According to SCAN+rVV10, Bi substituting for Se (next to 3 Zr) in HfZrS2Se2 [P2/m] (1 in 8) (remark: doubtful) has a cell spin magnetic moment of 0.052 μ_B and a maximum local spin moment of 0.011 μ_B. At the HSE12s level, a neutral interstitial lithium atom (Li_i) in AgF6PtRb [P312, No. 149] (supercell of 27 atoms) (remark: doubtful) shows a cell spin magnetic moment of 0.000 μ_B and a maximum local spin moment of 0.002 μ_B. At the r²SCAN level, nickel incorporated on the zinc sublattice (NiZn) (site 2 of 2) in ordered Mg0.25Zn0.75O [C2/m, No. 12] (x_Ni = 16.7%) shows a cell spin magnetic moment of 2 μ_B and a maximum local spin moment of 1.675 μ_B. According to PBEsol+U, chromium incorporated on the zinc sublattice (CrZn) in B4 zinc monoxide (1 of 24 replaced) has a cell spin magnetic moment of 3.926 μ_B and a maximum local spin moment of 3.518 μ_B. At the r²SCAN level, tellurium incorporated on the bromine sublattice (TeBr) in a sheet of BrCaO (1 of 8 replaced) shows a cell spin magnetic moment of 1 μ_B and a maximum local spin moment of 0.641 μ_B. According to r²SCAN, a neutral Fe interstitial in Zr2FePtSb2 [I-42d] (24-atom cell) (remark: doubtful) has a cell spin magnetic moment of 2 μ_B and a maximum local spin moment of 2.061 μ_B. According to LDA, Cd substituting for Mo in wolframite-type MgMoO4 [P2/c] (1 in 4) has a cell spin magnetic moment of 3.999 μ_B and a maximum local spin moment of 0.686 μ_B. According to BEEF-vdW, a neutral fluorine interstitial (F_i) in F6PbRe [R-3, No. 148] (supercell of 32 atoms) has a cell spin magnetic moment of 11 μ_B and a maximum local spin moment of 2.302 μ_B. According to PBEsol, Cl substituting for Br in a sheet of Cu2MoBr6 (1 in 24) has a cell spin magnetic moment of 8 μ_B and a maximum local spin moment of 1.658 μ_B. According to AM05, scandium incorporated on the tungsten sublattice (ScW) (site 1 of 2) in monoclinic tungstic oxide [P2_1/c, No. 14] (1 of 8 replaced) (remark: doubtful) has a cell spin magnetic moment of 0.002 μ_B and a maximum local spin moment of 0.001 μ_B. At the r²SCAN level, bismuth incorporated on the sulfur sublattice (BiS) (site 2 of 3) in CuGeLa3S7 [P6_3, No. 173] (1 of 14 replaced) shows a cell spin magnetic moment of 1 μ_B and a maximum local spin moment of 0.230 μ_B. According to PBEsol, carbon incorporated on the oxygen sublattice (CO) (2-fold site) in copper(II) metasilicate (CuSiO3) [Pmma, No. 51] (1 of 24 replaced) (remark: not the ground state) has a cell spin magnetic moment of 10 μ_B and a maximum local spin moment of 1.130 μ_B. According to LDA, gold incorporated on the mercury sublattice (AuHg) in mercuric cyanamide (HgCN2) [P2_1/c, No. 14] (1 of 8 replaced) (remark: doubtful) has a cell spin magnetic moment of 0.331 μ_B and a maximum local spin moment of 0.074 μ_B. At the PBEsol level, titanium incorporated on the scandium sublattice (TiSc) in CsCl-type CoSc (1 of 16 replaced) (remark: doubtful: the moment doesn't fit the electron count, so bands are partly filled on this k-mesh) shows a cell spin magnetic moment of 3.217 μ_B and a maximum local spin moment of 0.344 μ_B. According to HSE06, Sb substituting for Mn in Na2PbMnCl6 [R3] (1 in 4) has a cell spin magnetic moment of 16 μ_B and a maximum local spin moment of 4.636 μ_B. According to r²SCAN+rVV10, vanadium incorporated on the gallium sublattice in zinc-blende gallium monophosphide [F-43m, No. 216] (1 of 27 replaced) has a cell spin magnetic moment of 2 μ_B and a maximum local spin moment of 1.738 μ_B.